When HfCl4 adsorbed on a full inhibitor layer of 1,3-dimethylimidazol-2-ylidene (bound by IMe → C5H7N2* + ½ H2; 3.4 per nm²) on W(110) (clean surface) (surface cell area 1.48 nm², p = 10 Pa) is calculated with transition-state theory on r2SCAN+rVV10 (remark: not checked against measurements; with estimated vibrations), the log10 of the equilibrium fractional coverage by the intact molecule, ignoring reactions (250 °C) is -6.7. When H2 adsorbed on a full inhibitor layer of pivalic acid (bound by tBuCOOH + OH* → C5H9O2* + H2O; 2.8 per nm²) on amorphous SiO2 film surface with an areal OH density of 4.1/nm² (surface cell area 1.45 nm², p = 10 Pa) is calculated with transition-state theory on optB88-vdW//r2SCAN+rVV10 (remark: r2SCAN+rVV10 missed its lab check on layers' densities and losses; one patch of a glass that a learned potential made; the slab has a lower form), the log10 of the equilibrium fractional coverage by the intact molecule, ignoring reactions (250 °C) is -6.6. When tricarbonyl(trimethylenemethane)ruthenium adsorbed on a full inhibitor layer of iodoethane (bound by EtI → C2H5* + I*; 2.7 per nm²), less one molecule per cell, on Cu(111) (clean surface) (surface cell area 1.48 nm², p = 10 Pa) is calculated with transition-state theory on r2SCAN+rVV10 (remark: not checked against measurements; with estimated vibrations), the log10 of the equilibrium fractional coverage by the intact molecule, ignoring reactions (250 °C) is -6.9. We ran transition-state theory on rev-vdW-DF2//r2SCAN+rVV10 on tetrakis(dimethylamido)hafnium adsorbed on a full inhibitor layer of acetic acid (bound by AcOH + OH* → C2H3O2* + H2O; 4.5 per nm²), less one molecule per cell, on hydroxylated monoclinic ZrO2(-111) with 4.5 bridging OH nm⁻² (surface cell area 1.33 nm², p = 10 Pa) (remark: not checked against measurements; with estimated vibrations) and found that its log10 of the equilibrium fractional coverage by the intact molecule, ignoring reactions (250 °C) is -14.4.